Formula, System, Functional, Remark, Result
vacuum-separated ZrO2 (100) slab containing 6 cation planes and constructed from the non-centrosymmetric orthorhombic structure (space group Pca2_1), "c-axis polarization, 3 H2O added to each side of the slab, in-plane cell area 26 Å²", r²SCAN+rVV10, not checked against measurements; some molecules are loosely bound and turn easily; sensitive to the arrangement of H, "magnitude of the vacuum-level offset between the two faces 0.04 eV; change in ionization potential relative to the bare film (from the bulk VBM, averaged over both surfaces) -1.23 eV"
freestanding (100)-oriented monoclinic HfO2 (P21/c) thin film with a thickness of 6 cation layers, after adsorption of 1 HF per 27 Å² on each of the two surfaces, HSE06 on r²SCAN+rVV10 geometries, not checked against measurements; sensitive to the arrangement of H, "magnitude of the vacuum-level offset between the two faces 0.00 eV; change in ionization potential relative to the bare film (from the bulk VBM, averaged over both surfaces) 0.42 eV"
"anatase TiO2 (001) (bulk I41/amd, free-standing slab, 6 cation layers)", "2×2 supercell, 8 H2O adsorbed on each surface per 57 Å² cell", LDA on r²SCAN+rVV10 geometries, not checked against measurements; some molecules are loosely bound and turn easily; sensitive to the arrangement of H, magnitude of the vacuum-level offset between the two faces 0.00 eV
free-standing (001) slab of antipolar orthorhombic (Pbca) Hf0.5Zr0.5O2 with 6 cation layers, "indexed with a = 10.0 Å, b = 5.2 Å, c = 5.1 Å, alternating Hf/Zr layers, coverage of 2 H2O per 53 Å² surface cell on each side", PBEsol on r²SCAN+rVV10 geometries, not checked against measurements; sensitive to the arrangement of H, magnitude of the vacuum-level offset between the two faces 0.00 eV
"freestanding (01-12)-oriented α-Al2O3 (corundum structure, R-3c) film 8 cation layers thick", "hkl in the 4.8 × 4.8 × 13.0 Å cell setting, 1 NH3/24 Å² adsorbed on each face", PBEsol on r²SCAN+rVV10 geometries, not checked against measurements; sensitive to the arrangement of H, magnitude of the vacuum-level offset between the two faces 0.01 eV
isolated slab of 6 cation layers cut parallel to the (001) plane of β-Ga2O3 (space group C2/m), "2 HF adsorbed per side per 37 Å², (2×1) surface unit cell, indices of the 12.2 × 3.0 × 5.8 Å bulk cell", r²SCAN+rVV10, not checked against measurements; sensitive to the arrangement of H, "magnitude of the vacuum-level offset between the two faces 0.00 eV; change in ionization potential relative to the bare film (from the bulk VBM, averaged over both surfaces) -1.13 eV"